With transition-state theory on r2SCAN+rVV10, we obtain for the reaction O-H* + Hf(NMe2)4 → O-Hf(NMe2)3* + HNMe2 (Hf(NMe2)4 = tetrakis(dimethylamido)hafnium) at a full inhibitor layer of benzotriazole (bound by benzotriazole + OH* → C6H4N3* + H2O; 2.1 per nm²) on amorphous SiO2 with 4.1 OH per nm² (1.45 nm² cell, gas at 10 Pa) (remark: not checked against measurements; one patch of a glass that a learned potential made; the slab has a lower form; with estimated vibrations) an activation energy for reaction out of the adsorbed state from the Arrhenius equation at 250 °C of 0.47 eV, a log10 of the attempt frequency for reaction from the adsorbed state in s⁻¹ at 250 °C of 10.5, a common logarithm of the forward reaction rate coefficient (per second, from the adsorbed state) at 250 °C of 6.0, a common logarithm of the rate coefficient for the reverse process (per second) at 250 °C of -3.5, an E_a,des of the gaseous product at 250 °C (Arrhenius) of 0.57 eV and a base-10 logarithm of the Arrhenius A factor for release of the gaseous product from the surface, in s⁻¹, at 250 °C of 16.2.